| crystal | symmetry | system | functional | remark | result |
|---|---|---|---|---|---|
| amorphous indium zinc oxide with an atomic In:Zn ratio of 1:3 | - | Zn atom (with a share of the trapped electrons; neighbours O at 2.00, 2.09 and 2.14 Å; nearest metal Zn at 2.47 Å; 1.85 Å from the defect) at an O vacancy holding one H (charge -1; as H on metal; the missing O was bonded to 1 In and 3 Zn; nearest metals Zn at 1.5 Å, Zn at 1.9 Å, In at 2.2 Å, Zn at 2.7 Å and Zn at 2.9 Å) | r2SCAN meta-GGA | such values missed their lab check; a learned potential made the glass; it may ionize in a larger cell; metals trap two of the electrons, and in HSE06 such forms are almost never as stable as charge +1 | ⁶⁷Zn quadrupole coupling constant (C_Q) 42.0 MHz; EFG asymmetry parameter η 0.20 |
| cubic Y2O3 | Ia-3 | As_i migration, path: the lowest for long-range travel, charge +3 | r2SCAN meta-GGA | not checked against measurements | lowest principal value of the elastic dipole difference, saddle point minus orientation-averaged ground state (positive = expansive) -1.0 eV; middle principal value of the elastic dipole difference between the transition state and the orientational average of the ground state, positive for expansion 5.3 eV; highest principal value of the activation elastic dipole tensor (saddle point minus orientation-averaged ground state, positive for expansion) 14.2 eV |
| amorphous indium gallium oxide with an atomic In:Ga ratio of 1:5 | - | In atom (bonded to 5 O at 2.04 to 2.28 Å), pristine, quenched model 3 | HSE06 on r²SCAN geometries | such values missed their lab check, which had only other elements; a learned potential made the glass; the sign means little, as η is near 1 | C_Q(¹¹⁵In) -286 MHz |
| nitrided SiO2 on Si0.75Ge0.25(110) strained to Si | - | Si atom (bonded to 3 O at 1.60 to 1.61 Å and 1 N at 1.73 Å; bonded to the added O; 0.8 Å into the amorphous SiO2 from the interface) at an N dangling bond (backed by two Si) with O in place of the N (charge 0; 0.1 Å into the amorphous SiO2 from the interface) in a stack | r²SCAN ΔSCF on HSE06 geometries | atoms' shifts narrowly missed their lab check; one small model of the interface; the frozen core made Si's shifts 12% too large in test molecules | ΔEB(Si 2p) relative to the same atom in the defect-free system 0.37 eV |
| ZrSiO4 | I41/amd | Mo on Zr's site | r2SCAN meta-GGA | - | net atomic charge of Mo from Bader analysis, defect charge state +2 2.92 e; net atomic charge of Mo from Bader analysis, defect charge state +1 2.70 e; net atomic charge of Mo from Bader analysis, defect charge state 0 2.42 e; net atomic charge of Mo from Bader analysis, defect charge state -1 2.03 e |
| non-defective Si-N bond near the interface of a nitrided SiO2 layer on Si(110) | - | 0.2 Å into the amorphous SiO2 from interface 1, total charge 0, reaction: Si-N + H2 → Si-H + H-N | HISS + transition-state theory with a kT/h prefactor | one path at one site in one model; may include a change elsewhere in the stack; not checked against measurements | log10 kf (kf in s⁻¹, ZPE-corrected) at 125 °C -2.0; log10 kf (kf in s⁻¹, ZPE-corrected) at 400 °C 4.3; log10(k_rev/s⁻¹) with zero-point energy correction at 125 °C -11.9; log10(k_rev/s⁻¹) with zero-point energy correction at 400 °C -1.5 |
| OH–Si(111) with one OH on every atop site | - | band of the bend of OH bonded to Si (4 modes per cell) at the reacting site after the step O-H* + SiMe3(NMe2) → O-SiMe3* + HNMe2, cell covering 1.2 square nanometres | r²SCAN+rVV10 | an idealized termination; the product may have lower forms | ω_harm (intensity-weighted mean) 931 cm^-1; harmonic frequency with H replaced by D 684 cm^-1 |
| bilayer of GaSe-type GaInS2 (S-Ga-In-S from the bottom) on SnSe2 in AbC BaaB stacking | - | atomic planes listed from the bottom, A/B/C for anions, layers strained to share one in-plane unit cell | HSE06 on r²SCAN+rVV10 geometries | not checked against measurements | computed band gap Eg 1.38 eV |
| missing zinc atom near the interface of amorphous HfO2 grown on amorphous InGaZn4O7 | - | 2.2 Å into the a-InGaZn4O7 from interface 1 | HISS | one site in one model; the defect moves or rebonds away from this site; includes a wider rearrangement of the stack; a lower state of another sort isn't counted; the same calculation in HSE06 missed its lab check | (+2/+1) charge transition level above the VBM of amorphous InGaZn4O7 1.89 eV; (+1/-2) charge transition level above the VBM of amorphous InGaZn4O7 1.83 eV |
| isolated Fe adatom at the B-type step (triangular microfacet) on Ru(0001) | - | - | DFT (PBEsol) | - | minimum Ru distance at the step's foot 2.38 angstrom; Bader charge at the step's foot 0.33 e; size of the Hirshfeld local spin moment at the step foot 2.99 μB |
| α-Al2O3 | - | complex formed by an yttrium-for-aluminum substitution and an oxygen vacancy, overall spin moment 1 μB when the defect charge is +3, 0 μB when it is +2 | r2SCAN meta-GGA | one charge would lose its carrier to a band | configuration-coordinate difference ΔQ between the q = +3 and q = +2 equilibrium geometries 1.40 amu^½ Å; largest atomic displacement between the +3 and +2 charge states 0.12 angstrom |
| ordered Hf0.5Zr0.5O2 | Pc | complex formed by a tantalum-for-hafnium substitution and interstitial hydrogen, polar orthorhombic, layer-by-layer Hf/Zr ordering on (001), defect charge -2 | r2SCAN meta-GGA | such values missed their lab check, which had only other elements; the frozen core may make Hf's shifts 10 to 20% too large | initial-state Hf 4f BE shift vs. pristine bulk (one atom, 2.6 Å from defect center) -0.29 eV; initial-state Hf 4f BE shift vs. pristine bulk (one atom, 4.7 Å from defect center) -0.44 eV |
| unpassivated Al(111) surface | - | reaction F* + BF2* → BF3 (ligand's removal by a reducing agent's fragment; following BF3 → BF2* + F*; the grafted B is bonded to one Al of the surface), cell cross-section 1.10 nm² parallel to the surface | rev-vdW-DF2//r²SCAN+rVV10 | not checked against measurements | ΔE‡ 0.05 eV; energy barrier of the reverse surface reaction, from adsorbed products 0.05 eV |
| Si on C's site near the interface of SiO2 on 4H-SiC(11-20) | - | 0.5 Å into the 4H-SiC from interface 1, at a site bonded to 4 Si | HSE06 hybrid DFT | one site in one model; involves a charge that breaks a bond of the interface's own | net spin magnetic moment in charge state -2 0.00 μB; nearest-neighbour distance of the Si atom (Si–O), q = -2 1.705 angstrom; intrinsic atomic orbital (IAO) partial charge of Si in charge state -2 0.26 e |
| otherwise clean InAs(001)-β2(2×4) surface | - | reaction AsH3(g) + CH3* → AsH2* + CH4(g) (exchange with a surface group; the molecule's H atom bonds to the surface group's C atom, and the rest of the molecule stays on the surface) at a surface In atom at the trench's edge, neighbouring As site occupied by H, cell area 2.96 nm² | RPBE//r²SCAN+rVV10 | not checked against measurements | activation barrier from the adsorbed state 1.11 eV; saddle-point energy relative to the separated reactants 1.14 eV; energy barrier of the reverse surface reaction, from adsorbed products 1.62 eV; overall kinetic barrier for reaction and desorption (largest cumulative climb between any state and a later one) 1.14 eV |
| bixbyite In2O3 | Ia-3 | magnesium-for-indium substitution, charge -1, S6 symmetry, local vibrational mode: the only one, in a phonon gap | r2SCAN meta-GGA | may lie within the host's longitudinal optical band | fractional contribution of the defect's magnesium atom to the kinetic energy of the mode 0.36; displacement angle θ relative to ⟨111⟩ (defect Mg) 1 deg |
| α-cristobalite SiO2(101) with 4.9 single silanols per nm² | - | band of the Mo-H stretch of MoH bonded to two N and O (one mode per cell) at the reacting site after the step O-Mo(NMe2)3* → O-MoH(NMe2)2* + MeN=CH2 (earlier: Mo(NMe2)4 binds at O-H and loses NMe2 as HNMe2), 1.6 nm² cell | rev-vdW-DF2 | the product may have lower forms | average bond length for the stretching mode 1.732 angstrom |
| SiH3SiH/NiSi(010) (Ni/Si-terminated, axis convention b < a < c) | - | - | rev-vdW-DF2 | - | d_min(Si_ads-Si_surf) 2.29 angstrom; shortest Si–Ni bond length between adsorbate and surface 2.31 angstrom; shortest H–Ni bond length between adsorbate and surface 1.63 angstrom; r_max(Si–H), adsorbate-internal bonds 1.69 angstrom; Si–Si bond distance in the adsorbate 2.60 angstrom |
| bare monoclinic-phase HfO2 (001) substrate | - | intact adsorbed PH3, adsorbed at a surface density of 0.95 × 10¹⁴ per cm² | r²SCAN on r²SCAN+rVV10 geometries | the surface is metastable, as it has a lower form | ΔE_vac relative to the adsorbate-free surface -0.69 eV |
| AlN | - | complex formed by a carbon-for-nitrogen substitution and a scandium-for-aluminum substitution, charge 0, spin 1/2, about C3v symmetry, nucleus: Al with 4 N at 1.88 to 1.89 Å, 4.24 Å from the atom with the most spin, mean of 6 alike | PBEsol on HSE06 geometries | the isotropic part lacks core polarization | isotropic hyperfine parameter a for ²⁷Al 0.85 MHz; b(²⁷Al) = (A∥ − A_iso)/2 0.60 MHz |
| amorphous Ga-Zn oxide (Ga:Zn = 1:1) | - | O atom (bonded to 1 Ga and 2 Zn; to 1 Ga and 3 Zn without the defect; 3.24 Å from the defect) at an O vacancy (charge +2; the missing O was bonded to 2 Ga and 1 Zn; nearest metals Zn at 2.5 Å, Ga at 2.9 Å, Ga at 2.9 Å, Zn at 2.9 Å and Ga at 3.1 Å) | r2SCAN meta-GGA | such values missed their lab check; a learned potential made the glass; includes a lasting rearrangement of the glass | ¹⁷O QCC (C_Q) 4.63 MHz; EFG asymmetry parameter η 0.64 |
| the reaction SiH2Cl2* → SiH2Cl* + Cl* on Si-terminated PtSi(011) (axes b < a < c) precovered with 17.7 Pt per nm² | - | 1.58 nm² cell | harmonic transition-state theory on rev-vdW-DF2 | this method missed its lab check on clean surfaces' barriers; an adsorbed state may be short-lived; the path may rise further; only an estimate, as no saddle converged; further bonds break past the saddle | log10(k_rev/s⁻¹) at 300 °C, per site at unit coverages 5.2 |
| amorphous gallium zinc oxide with an atomic Ga:Zn ratio of 5:1 | - | 102 O atoms, pristine, quenched model 7 | r2SCAN meta-GGA | not checked against measurements; a learned potential made the glass | average initial-state O 1s binding energy shift of the 39 atoms bonded to 2 Ga and 1 Zn, relative to the average over all O atoms -0.11 eV; site-averaged O 1s binding energy shift ΔEB neglecting final-state effects for the 51 atoms with a first coordination shell of 3 Ga, relative to the overall O average 0.10 eV; average initial-state O 1s binding energy shift of the 7 atoms bonded to 3 Ga and 1 Zn, relative to the average over all O atoms 0.12 eV |
| bare anatase TiO2(101) | - | ordered monolayer of the carboxylic acid C13H23F3O2 (R-COOH → RCOO* + H*, R = 12,12,12-trifluorododecyl, H* on a surface anion), 2.58 molecules per nm², 1 per cell | rev-vdW-DF2 | this kind of calculation missed its lab check | coating thickness t (highest atom of the surface before coating to highest atom of the monolayer, H ignored) 10.2 angstrom |
| monoclinic ZrO2 | P2_1/c | complex formed by a carbon-for-oxygen substitution and a nitrogen-for-oxygen substitution, charge +3, on the O site with 3 Zr at 2.05 to 2.16 Å, atom: Zr with 5 O at 2.02 to 2.12 Å, 1 N at 2.37 Å and 1 C at 2.49 Å, 2.4 Å from the defect | r²SCAN ΔSCF | such values missed their lab check, which had only other elements | Zr 3d binding energy shift with respect to the pristine bulk 0.78 eV; initial-state Zr 3d binding-energy shift with respect to the pristine crystal 0.79 eV; core-hole screening component of the zirconium 3d XPS chemical shift vs. the defect-free crystal -0.01 eV |
| 4H-SiC | - | complex formed by an arsenic-for-silicon substitution and a chlorine-for-carbon substitution, on the hexagonal C and hexagonal Si sites, net moment 1 μB at charge +1 and 0 μB at charge 0 | HSE06 hybrid DFT | depends on the cell's size; such values missed their lab check | E_rel (q = +1, from the q = 0 geometry) 0.48 eV; Huang-Rhys parameter for charge state +1, from the relaxed geometry of charge state 0 8.2; effective phonon frequency ħΩ for charge state +1 in the +1/0 configuration coordinate diagram 53 meV; E_rel (q = 0, from the q = +1 geometry) 0.32 eV; Huang-Rhys parameter for charge state 0, from the relaxed geometry of charge state +1 5.1; effective phonon frequency ħΩ for charge state 0 in the +1/0 configuration coordinate diagram 54 meV |
| reaction Pt(CH3)2(cod)(g) + 45/2 O3(g) → Pt(s) + 10 CO2(g) + 13/2 H2(g) + 45/2 O2(g) + 5/2 H2O(g) | - | cod: 1,5-cyclooctadiene | CCSD(T) with measured sublimation enthalpies | - | enthalpy of reaction at 298 K -83.18 eV |
| 3C-SiC (F-43m) with Ti on 6.25% of the Si sites (3.0×10²¹ cm⁻³) | - | periodic array of neutral dopants, at the undoped r2SCAN lattice | r2SCAN meta-GGA | not checked against measurements | average relative change in lattice parameter for an unconstrained cell 0.551 %; solute lattice expansion coefficient (linear strain per solute number density) 1.82 Å^3; computed change in Eg due only to the lattice strain from the dopants 0.011 eV |
| In-Ga-Zn oxide (amorphous, 2:1:3 metal atomic ratio) | - | O atom (bonded to 2 In, 1 Ga and 1 Zn; to 1 In, 1 Ga and 1 Zn without the defect; 3.89 Å from the defect) at interstitial H (charge -1; as a hydroxyl; nearest metals Zn at 2.4 Å, Zn at 2.5 Å, Ga at 2.5 Å, In at 2.8 Å and Ga at 3.0 Å) | r2SCAN meta-GGA | such values missed their lab check; a learned potential made the glass; metals trap two of the electrons, and in HSE06 such forms are almost never as stable as charge +1; includes a lasting rearrangement of the glass | ¹⁷O QCC (C_Q) 2.44 MHz; EFG asymmetry parameter η 0.08 |
| polar Pca2₁ HfO2 with cation-site fractions of 6.25% Ca and 12.5% Ta | - | stress-free, one Hf26Ta4Ca2O64 SQS, monodomain, 1 = long axis, 3 = polarization direction with fluorite as the nonpolar reference | r²SCAN+rVV10 | not checked against measurements; the atoms moved further after the cell was relaxed, which leaves some stress | piezoelectric constant e33 -1.57 C/m2; piezoelectric constant e31 -1.78 C/m2; piezoelectric constant e32 -1.51 C/m2; piezoelectric constant e15 -0.18 C/m2; piezoelectric constant e24 0.75 C/m2 |
| (0001)-oriented wurtzite Al0.67Sc0.33N between shorted (110)-oriented molybdenum electrodes | - | 8 cation planes thick, ordered alloy with zigzag chains of the rarer cation, bcc Mo strained to fit the film, abrupt single-domain model, polarized from bottom to top, with one N moved from the film's outermost layer into the electrode at the bottom interface, one per 83 Å², neutral cell, planes counted from the interface that the polarization points away from | r²SCAN+rVV10 | not checked against measurements | band shift due to the defect at cation plane 7, relative to EF 0.00 eV; band shift due to the defect at cation plane 8, relative to EF 0.00 eV |
| monoclinic Al7BN8 | Cm | platinum-for-aluminum substitution, chemically ordered alloy, 4b site, 4 N neighbors, mean bond length 1.90 Å | HSE06 hybrid DFT | - | emission FWHM at 300 K for hole capture in charge state -1 0.64 eV |